crystal & space group & system & method & electron work function [eV] \\
\hline
La$_2$C$_2$Se(101) surface & C2/c & - & r2SCAN & 2.5 \\
Ga$_2$Ir(110) surface & Fm-3m & - & r2SCAN & 4.6 \\
Fe$_4$Tc(101) surface & Fmmm & - & r2SCAN & 3.9 \\
LuTe$_3$(010) surface & Cmcm & - & optB86b-vdW & 4.9 \\
Al$_2$IrLi(110) surface & Fm-3m & - & r2SCAN & 4.3 \\
MoBiO$_4$(001) surface & Pnna & - & r2SCAN & 4.6 \\
SnLa$_2$Te(001) surface & C2/c & - & r2SCAN & 3.6 \\
HfSc(11-22) surface & P-6m2 & - & r2SCAN & 3.5 \\
Ti$_2$CS(10-12) surface & P6$_3$/mmc & - & r2SCAN & 3.2 \\
TiSmGe(001) surface & I4/mmm & - & r2SCAN & 2.7 \\
Ga$_2$Sc$_4$O(001) surface & I4/mmm & - & r²SCAN+rVV10 & 3.5 \\
Pd$_3$YS$_4$(111) surface & Pm-3n & - & r²SCAN+rVV10 & 4.7 \\
AlTi4N3 & P63/mmc & (10-12) surface & r2SCAN & 3.3 \\
Co$_5$Sc$_6$(100) surface & Immm & - & r2SCAN & 3.9 \\
Hf3Ni5 & Cmcm & (111) surface, no spin & r2SCAN & 4.1 \\
NdPr$_2$Si$_2$(301) surface & P4/mbm & - & r2SCAN & 3.0 \\
Ti2IrGa3 & P63/mmc & (11-20) surface & r2SCAN & 4.1 \\
MnPd3Ge2 & Pnma & (011) surface & r2SCAN & 4.2 \\
mu-Nb6Fe7 & R-3m & (01-12) surface & r2SCAN & 4.2 \\
LiSr2Ga7 & C222 & (011) surface & r2SCAN & 3.6 \\
Zn$_6$Gd$_2$Ge$_3$(10-10) surface & P-62m & - & r2SCAN & 3.7 \\
Al$_2$Pt$_3$La(11-21) surface & P6/mmm & - & r2SCAN & 3.9 \\
Nb3Sb & Pm-3n & (210) surface & PBEsol & 4.2 \\
GaNi$_4$Fe$_3$(112) surface & I4/mmm & - & r2SCAN & 4.3 \\